DFT results

- bare W(110), reaction C4H7O* + H2 → butanal + H* at a full inhibitor layer of butanal (bound by butanal → C4H7O* + ½ H2; 4.0 per nm²), 1.48 nm² cell, gas at 10 Pa: transition-state theory on rev-vdW-DF2//r²SCAN+rVV10 (remark: r2SCAN+rVV10 missed its lab check on layers' densities and losses; a lower path may exist; the saddle may be that of another motion) Arrhenius activation energy of the reaction from the adsorbed state (250 °C) 1.17 eV, log10 of the rate constant of the reaction from the adsorbed state in s⁻¹ (250 °C) -0.1, log10 of the reverse rate constant in s⁻¹ (250 °C) -4.4, log10 of the reaction probability per collision (250 °C) -13.6
- a-InGaZnO$_{4}$ (6.9 OH/nm²), surface Ga atom (bonded to 5 O; 4.4 Å below the adsorbate-free surface's top heavy atom) beside intact adsorbed TiCl4, surface coverage 0.86 nm⁻²: PBEsol ΔSCF on r²SCAN+rVV10 geometries (remark: its lab check passed, but had no case like this; one small patch, and a learned potential made the glass; the surface is metastable, as it has a lower form; a bond of the surface opens) core-level Ga 2p3/2 binding-energy shift (relative to the substrate's own line) 0.39 eV
- elementary step MoBr$_{4}$* + SiI$_{3}$* → MoBr$_{3}$* + SiBrI$_{3}$* on Si-terminated tetragonal MoSi$_{2}$(112): optB88-vdW//rev-vdW-DF2 (remark: the same calculation in rev-vdW-DF2 missed its lab check; close to its periodic image, so may depend on the cell's size; the path may rise further; only an estimate, as no saddle converged) activation barrier from the separately adsorbed reactants 1.58 eV
- Ge(111) with a monolayer of H (one on each outermost Ge atom), etch step (*Ge)3GeF + H2O(g) → (*Ge)2GeF(OH) + *GeH (H2O breaking the Ge-Ge back bond), lateral cell size: 1.25 nm²: transition-state theory on rev-vdW-DF2//r²SCAN+rVV10 (remark: r2SCAN+rVV10 missed its lab check on barriers) log10 of the rate of crossing the barrier in s⁻¹ (from the gas at 1 Torr, per free site, 25 °C) -23.7, log10 of the rate of crossing the barrier in s⁻¹ (from the gas at 1 Torr, per free site, 250 °C) -12.6, log10 of the rate of crossing the barrier in s⁻¹ (from the gas at 1 Torr, per free site, 600 °C) -6.5, log10 of the rate constant of crossing the barrier in s⁻¹ (from the adsorbed state, 25 °C) -18.7, log10 of the rate constant of crossing the barrier in s⁻¹ (from the adsorbed state, 250 °C) -6.1
- CH$_{2}$-bridged OSG (SiCOH) with CH$_{2}$ at 25% of the bridging sites (modeled as Si$_{32}$C$_{16}$O$_{48}$H$_{32}$), reaction Si-C + H2O → Si-OH + H-C of one molecule with one Si-C bond, attack at the Si of one SiO2C2 unit, 1.86 Å bond taken as typical, leaving C attached to 2 H and 2 Si at 108°, 110° and 118° to this bond: PBE0-D3(BJ) on r²SCAN+rVV10 geometries (remark: not checked against measurements; the glass is a bond-switching model) energy of the molecule beside the bond before it reacts (relative to the free gas and the empty glass) -0.51 eV
- gas-phase oxidative addition Ir(EtCp) + CH3CH2I → Ir(C2H5)(EtCp)I: r²SCAN-D4//ωB97X-D3(BJ) (remark: the same calculation in ωB97M-V missed its lab check on transition metals' reaction enthalpies; strong spin-orbit coupling is left out) reaction enthalpy at 298 K -391.2 kJ/mol
- clean GaAs(001) with α-type c(4×4) reconstruction, neutral Al atom on Ga's site, 1.28 nm² simulation cell: rev-vdW-DF2//r²SCAN+rVV10 (remark: r2SCAN+rVV10 missed its lab check) segregation energy from the ninth atomic layer to the top atomic layer (negative if favourable) 0.22 eV, segregation energy from the ninth atomic layer to the third atomic layer (negative if favourable) 0.03 eV, segregation energy from the ninth atomic layer to the fifth atomic layer (negative if favourable) 0.00 eV, segregation energy from the ninth atomic layer to the seventh atomic layer (negative if favourable) 0.00 eV
- Ru in P63/mmc, jump of one solute Pt atom into a neighboring Ru vacancy, 2.7 Å jump with fractional vector 1, 1, 0: RPBE (remark: not checked against measurements) energy barrier 2.03 eV
- H interstitial in amorphous Ga-Zn-O (Ga:Zn = 1:2), 156-atom cell, configuration 6: HSE06 (relaxed in HSE06) + transition-state theory with r²SCAN prefactors (remark: a learned potential made the glass; the activation energy is too high, to judge by measurements; a lower path may be missing) activation energy of the defect's diffusivity (charge +1, 100 to 400 °C) 1.24 eV, log10 of the diffusivity's Arrhenius prefactor in cm²/s (charge +1, 100 to 400 °C) -0.5
- Cu(111) (bare) versus SiOCH, represented by methylated amorphous SiO$_{2}$ with 2.8 Si–CH$_{3}$ and 1.4 OH per nm², initial uptake of pentakis(dimethylamido)tantalum after the inhibitor acetylacetone (enol) (100 Pa; a full layer wherever it stays), 10 Pa precursor partial pressure: transition-state theory on optB88-vdW//r²SCAN+rVV10 (no better than guessing on published processes) (remark: r2SCAN+rVV10 missed its lab check on sticking probabilities; first steps on ideal surfaces, not a film's selectivity; one patch of a glass that a learned potential made; the slab may have a lower form; this approach missed its lab check on selectivity; uptake on Cu(111) may be too high) log10 of the uptake rate on Cu(111) over that on SiOCH (150 °C) 0.0, log10 of the uptake rate on Cu(111) over that on SiOCH (250 °C) -0.1, log10 of the uptake rate on Cu(111) over that on SiOCH (350 °C) -0.5
- gas-phase reaction e + Si(NCO) → Si⁺ + NCO + 2e: PBE0-D3(BJ)//ωB97X-D3(BJ) (remark: not checked against measurements) thermochemical threshold energy at 0 K 12.90 eV
- free pair of neutral magnesium and bromine atoms, lowest electronic state found, relative to the separated-atom limit: scalar-relativistic MP2 (remark: not checked against measurements) interaction energy (0.2 Å apart) 8042.3 eV, interaction energy (0.25 Å apart) 5049.5 eV, interaction energy (0.3 Å apart) 3304.4 eV, interaction energy (0.35 Å apart) 2243.1 eV, interaction energy (0.4 Å apart) 1580.8 eV, interaction energy (0.45 Å apart) 1154.6 eV
- Cl_Ti defect at a depth of 4.5 Å in Si-terminated C49-TiSi$_{2}$(021), axes a < c < b, Cl relaxes off the site: r²SCAN+rVV10 on rescaled rev-vdW-DF2 geometries (remark: the same calculation in rev-vdW-DF2 missed its lab check on pure metals; the real surface would probably be partly covered by its own adatoms; a host atom moved far off its site) substitution energy (Cl taken from gaseous HCl minus ½ H2, Ti returned to solid Ti) 5.81 eV
- gas-phase reaction SnMe3I → SnMe2I + Me: PBE0-D3(BJ) bond dissociation enthalpy at 298 K 275.6 kJ/mol, reaction entropy at 298 K and 1 bar 165 J/(mol K)
- cobalt monosilicide (CoSi) in P2$_{1}$3, no. 198, freestanding 0.88-nm-thick (100)-oriented thin film, 16-atomic-layer slab, Co/Si termination on both sides, each cut 0.87 Å above the adjacent Co/Si layer: r²SCAN (remark: this method missed its lab check on elements' work functions; magnetic here, unlike the bulk, perhaps spuriously) work function 4.62 eV
- nickel monoaluminide (NiAl) in Pm-3m, no. 221, substitutional Mn on the Al site (MnAl): PBEsol on r²SCAN geometries (remark: not checked against measurements) solution energy (against bulk Mn and bulk Al) 1.31 eV
- layer of CH$_{3}$ adsorbed on the silicon-terminated (210) face of HfSi (indexed with b < c < a), periodic surface cell of 1.07 square nanometres: rev-vdW-DF2 (remark: not checked against measurements; at best metastable in rev-vdW-DF2; a forced packing, past saturation) mean adsorption energy per adsorbate (negative if bound) (13.1 per nm²) -1.16 eV
- polar orthorhombic (space group No. 29) HfO$_{2}$ co-substituted with Gd (6.25% of cation sites) and Si (3.12% of cation sites) plus compensating O-site vacancies (1.56% of O sites), zero external stress, one Hf$_{29}$Gd$_{2}$SiO$_{63}$ SQS supercell, one domain, index 1 for the long axis and 3 for the polar axis, pointing along P relative to fluorite: r²SCAN (remark: not checked against measurements) piezoelectric constant d33 -0.9 pm/V, piezoelectric constant d31 -2.1 pm/V, piezoelectric constant d32 -1.5 pm/V, piezoelectric constant d15 0.1 pm/V, piezoelectric constant d24 9.5 pm/V, piezoelectric constant d33,f of a clamped film (along c) -1.97 pm/V
- aqueous oxidation of the Si-C bond of SiF3-CH3 (a cluster model of a low-k organosilicate) by HO2⁻, 3 more waters included explicitly, 1 mol dm⁻³ etchant, oxidation proceeds stepwise: ωB97M-V/C-PCM//B3LYP-D4 (remark: this method missed its lab check; the change with temperature is unreliable; B3LYP-D4 and ωB97M-V disagree, so the saddle may be misplaced; probably too high, as this functional overestimates saddles with a long O-O bond) log10 of the Eyring rate per bond in s⁻¹ (80 °C, 1 mol/L of etchant) -7.4
- O interstitial in amorphous In-Ga-Zn-O (In:Ga:Zn = 1:1:2), at a site where it rests at charge 0 as a peroxide ion, with O bonded to Zn at 1.96 Å, In at 2.16 Å, and O bonded to Zn at 2.00 Å, Zn at 2.25 Å, Fermi level at the conduction band minimum, against ½O2: DD-PBE0 (remark: a learned potential made the glass; not checked against measurements, and a related check on crystals missed; a single hole may be bound too weakly; one site in one model) formation energy (charge -1) 0.13 eV
- gas-phase reaction NH3 + cyclo[NHSiH2NHSiH2] → NH2SiH2NHSiH2NH2, second reactant: a molecular model of a silazane ring of two Si; surface modeled: silicon nitride: CCSD(T)//ωB97X-D3(BJ) (remark: not checked against measurements; a structure keeps a stray imaginary mode) reaction enthalpy at 298 K -87.1 kJ/mol
- gaseous Zn(OEt)2⁺, doublet, cation of: diethoxozinc: ωB97X-D3(BJ) zero-point energy 3.731 eV
- elementary step SiCl$_{3}$OCH(CH$_{2}$N(CH$_{3}$)$_{2}$)(CH$_{3}$)* → dmap* + SiCl$_{3}$* on NiSi(111) with Ni/Si termination, dmap: 1-dimethylamino-2-propoxide: harmonic transition-state theory on optB88-vdW//rev-vdW-DF2 (remark: the same calculation in rev-vdW-DF2 missed its lab check on barriers; it probably has a faster way to split; only an estimate, as no saddle converged) log10 of the forward rate constant in s⁻¹ (200 °C) -0.1, log10 of the forward rate constant in s⁻¹ (300 °C) 2.0, log10 of the forward rate constant in s⁻¹ (400 °C) 3.5, log10 of the backward rate constant in s⁻¹ (300 °C, per site at unit coverages) -5.7, log10 of the reaction probability per collision from the gas (300 °C) -3.7
- O interstitial in amorphous In-Zn-O (In:Zn = 1:1), where the defect of charge 0 is a peroxide species, first O coordinated to Zn at 2.02 Å and In at 2.24 Å, second to In at 2.19 and 2.32 Å: HSE (remark: a learned potential made the glass; not checked against measurements, and a related check on crystals missed; a single hole may be bound too weakly; one site in one model; includes a lasting rearrangement of the glass) effective correlation energy U -1.26 eV